First-principles data

crystal; space group; case; method; empty surface states below conduction bottom [eV]; tensile surface stress averaged over directions [N/m]
AlGeP; P3m1; (11-20) surface, ending in AlGeP over AlGeP; r2SCAN; 0.60; 0.6